First-principles data

Formula & Symmetry & System & Functional & Remark & Result \\
\hline
oxidation of the Si–H bond in SiH$_2$F-H by peracetic acid in aqueous solution & - & 3 further explicit waters, etchant at 1 mol/L, multistep oxidation & r²SCAN-D4/SMD//B3LYP-D4 & this method missed its lab check & complexation free energy at 25 °C (reactant complex minus separated reactants) 21.7 kJ/mol; free energy of TS1 (Si–O formation with H transfer) relative to the isolated reactants at 25 °C 28.6 kJ/mol; ΔG$_{IM}$ relative to the sum of the isolated reactants (adduct intermediate, T = 25 °C) 26.6 kJ/mol; ΔG‡ of TS2 for H transfer with O–H formation, Si–H cleavage and O–O cleavage at 25 °C, measured from the separated reactants 40.6 kJ/mol; Gibbs free energy of the product complex relative to the separated reactants at 25 °C -423.7 kJ/mol \\
polar o-ZrO$_2$ with 3.12% of the cations replaced by Ca and 1.56% of the O sites left vacant as compensation & - & (111) film at +1% biaxial strain, one quasi-random Zr31CaO63 cell, single domain, axis 1 the long one and 3 along the polarization as counted from fluorite & r2SCAN meta-GGA & not checked against measurements & piezoelectric stress coefficient e$_{33}$ -1.19 C m⁻²; piezoelectric stress coefficient e$_{31}$ -1.93 C m⁻²; piezoelectric stress coefficient e$_{32}$ -1.86 C m⁻²; piezoelectric stress coefficient e$_{15}$ -0.32 C m⁻²; piezoelectric stress coefficient e$_{24}$ 0.69 C m⁻² \\
Pca2_1 HfO$_2$:(La,Ce) with 6.25% La and 3.12% Ce on the cation sublattice and 1.56% charge-compensating V_O on the O sublattice & - & stress-free, one quasi-random Hf29La2CeO63 cell & DFT (PBEsol) & not checked against measurements & lattice constant a 5.262 angstrom; lattice constant b 5.056 angstrom; lattice constant c 5.110 angstrom \\
rock-salt GaN co-doped with 8.33 at.% Ca and 8.33 at.% Zr (cation basis) & - & stress-free, one quasi-random Ga40Ca4Zr4N48 cell & r²SCAN+rVV10 & - & effective coordination number (ECN) of N 4.4; average bond distance of N to its bonded neighbors 2.065 angstrom \\
single oxygen vacancy with an added NH unit near the amorphous Al$_2$O$_3$/amorphous In$_3$GaZn$_2$O$_8$ heterointerface & - & 0.4 Å into the amorphous In3GaZn2O8 from interface 1 & r2SCAN meta-GGA & one site in one model; shallow levels aren't counted; includes a wider rearrangement of the stack & stable defect charge at E$_F$ − E$_V$ = 0, with E$_V$ that of a-In$_3$GaZn$_2$O$_8$ 3 e; q at E$_F$ = E$_{CBM}$ of amorphous In$_3$GaZn$_2$O$_8$ 0.00 e \\
β-Si$_3$N$_4$(0001) surface terminated with 6.0 OH nm⁻² and 6.0 NH nm⁻² & - & reaction O-H* + Hf(NO3)4 → O-Hf(NO3)3* + HNO3, 1.50 nm² cell & r²SCAN+rVV10 & not checked against measurements; the slab has a lower form & adsorbed-product state energy with respect to the isolated reactants -0.79 eV; overall reaction energy, separated reactants to separated products 0.02 eV; reaction energy including product desorption, relative to the separated reactants, with the surface annealed -0.08 eV; E$_{des}$ of the gaseous product 0.80 eV \\
gaseous ethylamine (EtNH2) & - & C atom (bonded to 2 H, N and C), isolated molecule & HSE06 ΔSCF on r²SCAN+rVV10 geometries & - & C 1s core ionization energy (vacuum-level reference, calibrated using one measured peak) 291.54 eV; C 1s chemical shift referenced to the carbon atom bonded to 4 H in the free CH$_4$ molecule 0.70 eV \\
diamond cubic Si & Fd-3m & Zn on Si's site next to Zn on Si's site, charge -1, spin 1/2, about C2h symmetry, nucleus: Si with 4 Si at 2.33 to 2.36 Å, 2.33 Å from the atom with the most spin, mean of 4 alike & DD-PBE0 on HSE06 geometries & probably depends on the cell's size & N↑ − N↓ in the atom's Voronoi cell 0.005 electrons \\
the aqueous cleavage of the Si-Ge bond of SiH2(GeH3)-GeH3 (a cluster model of SiGe) by HF & - & 3 further explicit waters, etchant at 1 mol/L, associative path & ωB97M-V/SMD//B3LYP-D4 & this method missed its lab check; ωB97M-V's barriers for Ge and SiGe are far above those from measured etch rates & Gibbs free energy barrier at 25 °C (largest rise from the reactants or any preceding minimum) 91.3 kJ/mol; lg(k/s⁻¹) per bond from Eyring theory at 25 °C and c(etchant) = 1 mol/L -3.2; per-bond log_10(k$_{TST}$/L mol⁻¹ s⁻¹) at 25 °C in the dilute limit -3.2 \\
gas-phase dissociation TaCl4(StBu) → TaCl4 + StBu & - & - & B2GP-PLYP-D3(BJ)//ωB97X-D3(BJ) & not checked against measurements & bond dissociation energy (BDE) at 0 K 2.97 eV \\
gaseous OsO3F2⁻ & - & doublet, anion of: difluorotrioxoosmium & ωB97X-D3(BJ) & - & q$_{Hirshfeld}$(Os) 0.70 e; minimum Hirshfeld charge on a single O atom -0.36 e; highest q$_{Hirshfeld}$ among the O atoms -0.33 e; Hirshfeld charge on each F atom -0.33 e; Hirshfeld N$_α$ − N$_β$ for the Os atom 0.49; lowest spin population on an individual oxygen atom from Hirshfeld analysis -0.15 \\
gas-phase dissociative electron attachment e⁻ + EtCHO → CH3CH2CO + H⁻ & - & parent molecule: propanal & B2GP-PLYP-D3(BJ)//ωB97X-D3(BJ) & not checked against measurements & thermochemical onset at 0 K 3.17 eV \\
bare Ag(111) surface & - & ordered monolayer of the thiol C8H18S (R-SH → RS* + ½ H2, R = octyl), 5.56 molecules per nm², 2 per cell & rev-vdW-DF2 & this kind of calculation missed its lab check; without the metal adatoms that real thiolates bind & SAM thickness (uncoated surface's top atom to molecules' top atom, H atoms excluded) 12.0 angstrom \\
non-crystalline HfO$_2$ with 6.7 surface OH groups per square nanometer & - & bis(cyclopentadienyl)dimethylhafnium adsorbed on a full inhibitor layer of aniline (bound by aniline + OH* → C6H6N* + H2O; 4.2 per nm²), 1.19 nm² cell & transition-state theory on ωB97M-V//r²SCAN+rVV10 & not checked against measurements; one patch of a glass that a learned potential made; with estimated vibrations & Arrhenius desorption activation energy of the intact molecule at 250 °C 0.69 eV; 150 °C rate constant for desorption as the intact molecule, as log10(k/s⁻¹) 9.5; 250 °C rate constant for desorption as the intact molecule, as log10(k/s⁻¹) 11.1; 350 °C rate constant for desorption as the intact molecule, as log10(k/s⁻¹) 12.2 \\
A15 Mo$_3$Si & Pm$\bar{3}$n, #223 & r2SCAN structure & HSE06 hybrid DFT & - & Sharvin conductance per unit area through the (001) plane 0.809 ×10¹⁵ S/m²; Sharvin conductance per unit area through the (110) plane 0.764 ×10¹⁵ S/m²; Sharvin conductance per unit area through the (111) plane 0.765 ×10¹⁵ S/m² \\
cubic Y2O3 & Ia-3 & N on O's site next to a vacancy of O, in its lowest form at each charge & HSE06 hybrid DFT & not checked against measurements & shift of the defect formation energy on -1.5% hydrostatic volume change, q = -1, Fermi level pinned at the valence band maximum 71 meV; shift of the defect formation energy on +1.5% hydrostatic volume change, q = -1, Fermi level pinned at the valence band maximum -75 meV; ΔE$_f$ at -2% biaxial strain in the (001) plane, lowest-energy defect orientation, q = -1, E$_F$ = E$_{VBM}$ 34 meV; ΔE$_f$ at +2% biaxial strain in the (001) plane, lowest-energy defect orientation, q = -1, E$_F$ = E$_{VBM}$ -202 meV; ΔE$_{form}$ (-1% strain, uniaxial stress ∥ [110], q = -1, E$_F$ at VBM, most stable orientation) -4 meV; ΔE$_{form}$ (+1% strain, uniaxial stress ∥ [110], q = -1, E$_F$ at VBM, most stable orientation) -47 meV \\
SiH$_3$(NiPr$_2$) adsorbate on the (101) surface of α-cristobalite SiO$_2$ with a single silanol coverage of 4.9 per nm² & - & coverage 0.61 per nm², intact & rev-vdW-DF2//r²SCAN+rVV10 & the same calculation in r2SCAN+rVV10 missed its lab check & adsorption energy, negative when adsorption is favourable -0.71 eV \\
Σ37 (743)[-111] symmetric tilt grain boundary in fcc Rh & - & - & DFT (PBEsol) & not checked against measurements & work of separation of the interface 4.23 J m⁻² \\
gaseous MoCl6⁻ & - & doublet, anion of: molybdenum hexachloride & ωB97X-D3(BJ) & - & shortest central atom–ligand distance d(Mo–Cl) 2.310 angstrom; largest Mo–Cl separation between centre and ligand 2.325 angstrom; smallest Cl–Mo–Cl bond angle 89 degrees; largest chlorine–molybdenum–chlorine bond angle 180 degrees \\
Al & Fm-3m & randomly placed interstitial H atoms, 5.8 per 100 lattice sites & DFT (PBEsol) & - & density 2.73 g/cm3; volume dilatation referred to a perfect lattice of as many sites (uncertain by no less than 0.5 percentage points) 1.4 % \\
AlH(CH$_3$)$_2$Cl(a) → AlH(CH$_3$)$_2$(a) + Cl(a) on NiAl(110)-Al/Ni & - & - & r²SCAN+rVV10//rev-vdW-DF2 & the same calculation in rev-vdW-DF2 missed its lab check & E$_{TS}$ − E$_{IS}$, with the adsorbed reactant as initial state 0.32 eV \\
the gas-phase oxidative addition W(CO)5 + CH3OH → WH(CH3O)(CO)5 & - & - & ωB97X-D3(BJ) & - & Hirshfeld charge of the tungsten atom in the product 0.15 e \\
P42/nmc tetragonal Hf$_{0.25}$Zr$_{0.75}$O$_2$, Ba on 6.25% of cation sites, compensating O vacancies on 3.12% of O sites & - & stress-free, one quasi-random Zr23Hf7Ba2O62 cell & r²SCAN+rVV10 & not checked against measurements; the tetragonal cell is distorted, and is tetragonal only on average & smallest pseudocubic lattice constant 5.113 angstrom; intermediate pseudocubic lattice parameter 5.173 angstrom; longest pseudocubic axis 5.175 angstrom \\
the aqueous cleavage of the Si-C bond of Si(OH)F2-CH2SiH3 (a cluster model of SiC or SiCO) by HF & - & 3 further explicit waters, etchant at 1 mol/L, associative path & ωB97M-V/SMD//B3LYP-D4 & this method missed its lab check & E$_{elec}$(RC) rel. to isolated reactants -30.3 kJ/mol; electronic energy of TS1 (Si–F bond formation and 2 H transfers) relative to the separated reactants 7.4 kJ/mol; adduct-intermediate electronic energy measured from the reactants at infinite separation -37.3 kJ/mol; E$_{elec}$(TS2, Si–C breaking and H transfer) − E$_{elec}$(separated reactants) 96.0 kJ/mol; electronic energy of the product complex relative to the isolated reactants -116.6 kJ/mol \\
gas-phase reaction Mn(mmp)2 → Mn(mmp) + mmp & - & mmp: 1-methoxy-2-methyl-2-propoxo & a collision-limit estimate on r²SCAN-D4//PBE0-D3(BJ) & not checked against measurements & log10 of an upper bound on the high-pressure rate constant in s⁻¹ at 200 °C -22.4; log10 of an upper bound on the high-pressure rate constant in s⁻¹ at 300 °C -14.8; log10 of an upper bound on the high-pressure rate constant in s⁻¹ at 400 °C -9.5 \\
germanium-doped ZrO$_2$ in the polar Pca2_1 phase, Ge on 6.25% of cation sites & - & (001) film at +1% biaxial strain, one quasi-random Zr30Ge2O64 cell & r²SCAN+rVV10 & - & effective coordination number (ECN) of Ge 5.4; average bond distance of Ge to its bonded neighbors 1.910 angstrom; effective coordination number (ECN) of Zr 6.4; average bond distance of Zr to its bonded neighbors 2.138 angstrom; effective coordination number (ECN) of O 3.1; average bond distance of O to its bonded neighbors 2.117 angstrom \\
gas-phase reaction SiH$_2$Cl$_2$ + H$_2$O$_2$ → SiH$_2$ClOOH + HCl & - & - & ωB97X-D3(BJ) & - & d(Si-Cl) for the reacting bond of reactant 1 2.04 angstrom; Mayer bond order of the reacting Si-Cl bond in the first reactant 1.18; Si Hirshfeld charge (first reactant) 0.35 e; H–O interatomic distance for the bond undergoing reaction in the second reactant 0.97 angstrom; H-O Mayer BO (reacting bond, reactant 2) 0.98 \\
Cu (fcc) sigma-3 (111)[1$\bar{1}$0] symmetric tilt grain boundary containing C & - & one solute atom per 0.66 nm² & DFT (PBEsol) & the same calculation in r2SCAN missed its lab check & solute trapping energy at the most stable trap site relative to an interstitial site in bulk Cu, negative if trapped -0.04 eV \\
gaseous MoCp(CO)2⁺ & - & triplet, cation of: dicarbonyl(cyclopentadienyl)molybdenum & B2GP-PLYP-D3(BJ)//ωB97X-D3(BJ) & a ground state's spin is unsure & E$_{elec}$(S = 2) − E$_{elec}$(S = 1) 0.62 eV \\
InGaZnO$_4$ (amorphous, low density, 5.24 g/cm³) & - & O atom (neighbours Ga at 1.86 Å (which has 3 O), Zn at 1.87 Å (4 O), In at 2.06 Å (6 O); 2.84 Å from the defect) at an O vacancy (charge 0; the missing O was bonded to 1 In, 1 Ga and 1 Zn; nearest metals Ga at 1.4 Å, Zn at 1.8 Å, In at 2.2 Å, Zn at 3.0 Å and In at 3.5 Å) & LAK ΔSCF on r²SCAN geometries & not checked against measurements; a learned potential made the glass & ΔBE(O 1s) relative to the O mean in the defect-free film -0.43 eV \\
aqueous-phase [VO(O$_2$)$_2$(H$_2$O)]− & - & roughly pentagonal pyramidal, singlet, ligand bound by 4 O; ligand, in any protonation state: peroxide & ωB97M-V/SMD//B3LYP-D4 with no outer waters & - & HOMO level -8.949 eV; lowest unoccupied MO energy (orbital may be spatially diffuse) 0.736 eV; continuum solvation energy -332.5 kJ/mol; electric dipole moment μ (centre-of-mass origin) 9.15 D \\
bilayer heterojunction with a BN top layer and a polar CuBiP$_2$Se$_6$ bottom layer & - & √7×√7 on 1×1 cells, rotated by 19°, the polar layer strained to fit, the polar layer's dipole towards BN, which lies on its side with the Cu & r²SCAN+rVV10 & not checked against measurements & theoretical band gap 1.65 eV \\